First-principles data

Calculations on a sheet of Bi2Se2Te (two layers, turned 180°, Se over Te) with vdW-DF-cx yield an interlayer binding energy of the bilayer of 0.375 J m⁻². With PBEsol, we obtain for ordered Mo0.5W0.5B2 [P-3m1] (superlattice with a 4 + 4 repeat) a ΔE_f of -0.43 eV per atom. With TPSS, we obtain for a sheet of WTe2 (bilayer, 0° twist, Te atop Te) an ionization potential of 4.72 eV. Calculations on Sc2Ta2AuAg [Cm] with SevenNet-0 (machine-learned potential) yield a G_H of 29.78 GPa, an E_Hill of 82.35 GPa and a max. Γ phonon freq. (computed cell) of 227.1 cm⁻¹. Calculations on a sheet of Cr2Se2Te (bilayer, parallel stacking, Te above subsurface Se) with r2SCAN+rVV10 yield a magnetization M of 1.20 Bohr magnetons per atom. With HSE06@PBE, we obtain for a sheet of ZrAsBr (bilayer, 0° twist, As atop As) a theoretical electronic band gap of 1.59 eV. Calculations on ordered Al0.5In0.5GaNAs [Pm] (superlattice with a 1 + 1 repeat) with r2SCAN yield a mean density of states in a window of roughly ±0.4 eV centred on E_F of 0.096 states/eV per atom. With LDA, we obtain for TiMoSiGe [P-6m2] (superlattice with a 4 + 4 repeat) (remark: doubtful: it includes the strain energy of another functional's geometry) a ΔE_f of -0.35 eV per atom.